Computed values

At the r2SCAN level, the (10-10) surface of Pt8Ag in P-31m shows a surface energy of 1.8 J/m2. At the r2SCAN level, the (100) surface of BaSi3O7 in Ama2 (remark: may be polar) shows a surface energy of 1.6 J/m2. At the r2SCAN level, the (101) surface of Cd2SiO4 in Fddd shows a surface energy of 0.9 J/m2. According to r²SCAN+rVV10, the (021) surface of BeF2 in Cmcm has a surface energy of 0.2 J/m2. At the r²SCAN+rVV10 level, Co$_{2}$ZnGa$_{4}$Ge(111) in P-1 (without spin polarization) shows a surface energy of 1.2 J/m2. According to r2SCAN, TiZnGa$_{2}$(100) in P4/mmm has a surface energy of 1.4 J/m2. At the r2SCAN level, BeIn$_{2}$O$_{4}$(310) in Pnma shows a surface energy of 1.6 J/m2. According to r2SCAN, the (10-1) surface of La7YGa8O24 in Pm has a surface energy of 1.3 J/m2. According to r²SCAN+rVV10, Tl$_{2}$CuVSe$_{4}$(110) in C2 has a surface energy of 0.3 J/m2. At the r2SCAN level, Ti$_{4}$Ta$_{3}$GaAlC$_{6}$(115) in P2/m shows a surface energy of 1.6 J/m2. According to r2SCAN, KGaSe$_{2}$(100) in I4/mcm has a surface energy of 0.3 J/m2. At the r2SCAN level, the (100) surface of Ba13Ta16O48 in Fm-3m shows a surface energy of 1.2 J/m2. At the r2SCAN level, the (21-30) surface of RhGaAl2 in P63/mmc shows a surface energy of 1.1 J/m2. At the r2SCAN level, the (001) surface of Zr6RuO in P-1 shows a surface energy of 1.8 J/m2. At the r2SCAN level, SnSi$_{9}$(10-1) in P2/c shows a surface energy of 1.4 J/m2. At the r2SCAN level, TaAs$_{2}$(111) in C2/m shows a surface energy of 1.4 J/m2. At the r2SCAN level, TlAgCd$_{2}$Se$_{4}$(001) in I-42m shows a surface energy of 0.4 J/m2. At the r2SCAN level, Li$_{10}$BaLa$_{4}$Al$_{4}$SiO$_{20}$(010) in Cm shows a surface energy of 1.3 J/m2. At the r2SCAN level, Ba$_{2}$RhH$_{6}$(331) in Fm-3m shows a surface energy of 0.6 J/m2. According to r²SCAN+rVV10, RaTaO$_{3}$(100) in Pm-3m has a surface energy of 1.5 J/m2. According to r2SCAN, Pt$_{6}$GeSi(213) in I-42m has a surface energy of 1.6 J/m2. At the r2SCAN level, monoclinic Sr$_{2}$ZnWO$_{6}$(10-2) shows a surface energy of 1.1 J/m2. According to r²SCAN+rVV10, BiIn$_{3}$Te$_{2}$(211) in I4/mmm has a surface energy of 0.5 J/m2. According to r2SCAN, the (100) surface of Cs2GaAlTe4 in C2 has a surface energy of 0.2 J/m2.